Calculated properties

orthorhombic PdSi(010), 3.5 Å slab | DFT-PBE | density of states within about 0.2 eV of the Fermi energy: 0.504 states/eV per atom
FePtGa2 [P4/mmm], (110) surface, 10.5 Å film | DFT-PBE (remark: doubtful) | density of states within about 0.2 eV of the Fermi energy: 0.674 states/eV per atom
GeHgSb2(11-20) [#160], 6.7 Å slab | DFT (LDA) | density of states within about 0.2 eV of the Fermi energy: 0.593 states/eV per atom
C3NbTaW [#107] | MS2 | density of states within about 0.2 eV of the Fermi energy: 0.372 states/eV per atom
CTi, (001) surface slab, ~11 Å thick | DFT-PBE | density of states within about 0.2 eV of the Fermi energy: 0.158 states/eV per atom
Se2V [#164], two-dimensional (2D) nanosheet, layer count 4 | DFT-r2SCAN (remark: not the ground state) | density of states within about 0.2 eV of the Fermi energy: 0.430 states/eV per atom | degree of spin polarisation around E_F: 45.97 % | maximum local spin moment: 1.193 μB
HfS2Se2Sn [#10] | DFT (LDA) | density of states within about 0.2 eV of the Fermi energy: 0.215 states/eV per atom
AgAl [#141] | DFT-r2SCAN | density of states within about 0.2 eV of the Fermi energy: 0.337 states/eV per atom | average electron speed at the Fermi level: 10.61 10⁵ m/s
NbWGeSi3 [Amm2], (010) surface, 4.6 Å film | DFT-PBEsol | density of states within about 0.2 eV of the Fermi energy: 0.723 states/eV per atom
AuCu5, (001) surface slab, approx. thickness: 13 Å, orientation: {111} (parent cubic basis), substitution: Ni for outermost Cu | DFT-PBE | density of states within about 0.2 eV of the Fermi energy: 0.996 states/eV per atom | degree of spin polarisation around E_F: -63.78 % | maximum local spin moment: 0.619 μB
AlCo2Fe3 [#123] | DFT-PBEsol | density of states within about 0.2 eV of the Fermi energy: 0.786 states/eV per atom | degree of spin polarisation around E_F: -56.28 % | G_Hill: 75.47 GPa | isotropic Young's modulus in the Voigt–Reuss–Hill (VRH) scheme: 200.3 GPa | elastic constant C11: 252.9 GPa | elastic constant C12: 156.1 GPa
Zn [#225] | DFT-PBEsol | density of states within about 0.2 eV of the Fermi energy: 0.314 states/eV per atom